{"formula": "Rb₃LaNp₂Te₆", "sg": "No. 12", "xc": "DFT-HSE06", "calculated minimum direct energy gap [eV]": 2.04}
{"formula": "MnTiV₄O₁₂", "sg": "No. 5", "xc": "DFT-HSE06", "calculated minimum direct energy gap [eV]": 2.47}
{"formula": "Ba5H(BO3)3", "sg": "C2221", "xc": "DFT-HSE06", "calculated minimum direct energy gap [eV]": 5.11, "calculated E_gap with SO coupling [eV]": 5.11}
{"formula": "RbNa₆BiO₆", "sg": "No. 166", "xc": "DFT-r2SCAN", "calculated minimum direct energy gap [eV]": 1.69, "calculated E_gap with SO coupling [eV]": 1.72}
{"formula": "ScI₂Br", "sg": "No. 71", "xc": "DFT-HSE06", "calculated minimum direct energy gap [eV]": 2.69, "calculated E_gap with SO coupling [eV]": 2.42, "calculated Eg^dir (with SOC) [eV]": 2.61}
{"formula": "Tl₂Cu(CO₃)₂", "sg": "No. 14", "xc": "DFT-HSE06", "calculated minimum direct energy gap [eV]": 3.26, "calculated E_gap with SO coupling [eV]": 3.25}
{"formula": "TiCrRuAl", "sg": "No. 216", "xc": "DFT-HSE06", "calculated minimum direct energy gap [eV]": 0.69}
{"formula": "NbRuCuSn", "sg": "No. 216", "xc": "DFT-HSE06", "calculated minimum direct energy gap [eV]": 1.40, "calculated E_gap with SO coupling [eV]": 0.60, "calculated Eg^dir (with SOC) [eV]": 1.40}
{"formula": "CsLi₃Sr₄Cl₁₂", "sg": "No. 204", "xc": "DFT-HSE06", "calculated minimum direct energy gap [eV]": 6.72, "calculated E_gap with SO coupling [eV]": 6.59}
{"formula": "C₁₈H₁₁N₃O₂", "sg": "No. 1", "xc": "DFT-HSE06", "calculated minimum direct energy gap [eV]": 1.93, "calculated E_gap with SO coupling [eV]": 1.93}
{"formula": "CuGeF6", "sg": "P-1", "xc": "DFT-HSE06", "calculated minimum direct energy gap [eV]": 4.84}
{"formula": "Gd₃YFe₄O₁₂", "sg": "No. 6", "xc": "r²SCAN+U", "calculated minimum direct energy gap [eV]": 2.68}